At the PBE+D3(BJ) level, HfPtS<sub>2</sub>Se<sub>2</sub> (space group P2/m) (+2.25% shear strain between [001] and [010]) shows a ⟨d<sub>NN</sub>⟩ of 2.490 angstrom, a d<sub>min</sub>(Hf–first shell) of 2.542 angstrom and a maximum distance from Hf to its first-shell neighbors of 2.658 angstrom.
According to DFT (PBEsol), ZrMnAu (space group C2/m) (-3% biaxial strain in the (010) plane, other dimensions held) has a ⟨d<sub>NN</sub>⟩ of 2.646 angstrom, a d<sub>min</sub>(Au–first shell) of 2.640 angstrom and a maximum distance from Au to its first-shell neighbors of 3.032 angstrom.
At the DFT (PBEsol) level, InAl3C3 (space group P-6m2) (+1.5% uniaxial strain along [1-100], other dimensions held) shows a ⟨d<sub>NN</sub>⟩ of 2.030 angstrom, a d<sub>min</sub>(Al–first shell) of 1.979 angstrom and a maximum distance from Al to its first-shell neighbors of 2.132 angstrom.
According to r2SCAN meta-GGA, KZnF3 (space group Pm-3m) (on the lattice of KCdF3) has a ⟨d<sub>NN</sub>⟩ of 2.374 angstrom and a mean distance between the zinc site and the 6 closest atoms of 2.193 angstrom.
According to DFT (PBEsol), VOTe (space group Pmn2<sub>1</sub>) (on the lattice of TaOTe) has a ⟨d<sub>NN</sub>⟩ of 2.215 angstrom and a mean distance between the vanadium site and the 3 closest atoms of 2.011 angstrom.
According to DFT (PBEsol), ZrTi<sub>3</sub>O<sub>8</sub> (space group C222) (+3% uniaxial strain along [001], other dimensions held) has a ⟨d<sub>NN</sub>⟩ of 1.966 angstrom, a d<sub>min</sub>(Zr–first shell) of 2.070 angstrom and a maximum distance from Zr to its first-shell neighbors of 2.111 angstrom.
According to DFT (PBE), GaAl<sub>2</sub>Sb<sub>3</sub> (space group P3m1) (+2.4% uniaxial strain along [0001], other dimensions held) has a ⟨d<sub>NN</sub>⟩ of 2.711 angstrom, a d<sub>min</sub>(Ga–first shell) of 2.711 angstrom and a maximum distance from Ga to its first-shell neighbors of 2.734 angstrom.
At the DFT (PBE) level, a sheet of InAsS4 (+2% biaxial strain in its plane) shows a ⟨d<sub>NN</sub>⟩ of 2.469 angstrom, a geometric thickness (center to center of the outermost atoms) of 2.870 angstrom, a d<sub>min</sub>(As–first shell) of 2.405 angstrom and a maximum distance from As to its first-shell neighbors of 2.490 angstrom.
According to DFT (PBE), TiMoN2 (space group P-6m2) (+2.4% uniaxial strain along [1-100], other dimensions held) has a ⟨d<sub>NN</sub>⟩ of 2.153 angstrom, a d<sub>min</sub>(N–first shell) of 2.147 angstrom and a maximum distance from N to its first-shell neighbors of 2.179 angstrom.
At the DFT (PBEsol) level, YSc<sub>2</sub>InN<sub>4</sub> (space group P2/m) (+2.25% biaxial strain in the (001) plane, other dimensions held) shows a ⟨d<sub>NN</sub>⟩ of 2.303 angstrom, a d<sub>min</sub>(N–first shell) of 2.261 angstrom and a maximum distance from N to its first-shell neighbors of 2.432 angstrom.
At the DFT (PBEsol) level, a two-dimensional structure of Hf<sub>2</sub>TiSe<sub>6</sub> (+1% uniaxial strain in its plane, at right angles to a shortest lattice vector) shows a ⟨d<sub>NN</sub>⟩ of 2.584 angstrom, a geometric thickness (center to center of the outermost atoms) of 3.116 angstrom, a d<sub>min</sub>(Se–first shell) of 2.564 angstrom, a maximum distance from Se to its first-shell neighbors of 2.648 angstrom and an in-plane lateral strain of -0.191 %.
At the DFT (PBEsol) level, Mg<sub>4</sub>Zn<sub>3</sub>O<sub>7</sub> (space group Cm) (+3% uniaxial strain along [001], other dimensions held) shows a ⟨d<sub>NN</sub>⟩ of 2.125 angstrom, a d<sub>min</sub>(Mg–first shell) of 2.114 angstrom and a maximum distance from Mg to its first-shell neighbors of 2.141 angstrom.